DFT results

We ran transition-state theory on rev-vdW-DF2//r2SCAN+rVV10 (no better than guessing on published processes) on the initial uptake of tetrakis(dimethylamido)hafnium after the inhibitor butanethiol (100 Pa; a full layer wherever it stays) on clean C54-type TiSi2(001) in comparison with amorphous HfO2 at a surface OH concentration of 6.7 per nm² (precursor supplied at 10 Pa) (remark: this method missed its lab check on sticking probabilities; first steps on ideal surfaces, not a film's selectivity; one patch of a glass that a learned potential made; the limits are for a further step that takes 1 s or no time; the slab has a lower form; this approach missed its lab check on selectivity; uptake on HfO2 may be too low; uptake on TiSi2(001) is rough) and found that its lower limit of the base-10 logarithm of the rate of uptake on TiSi2(001) relative to that on HfO2 at 150 °C is -46.5, its lower limit of the base-10 logarithm of the rate of uptake on TiSi2(001) relative to that on HfO2 at 250 °C is -39.5, its upper limit of log10 of the uptake rate on TiSi2(001) over that on HfO2 at 150 °C is -37.3 and its upper limit of log10 of the uptake rate on TiSi2(001) over that on HfO2 at 250 °C is -30.1.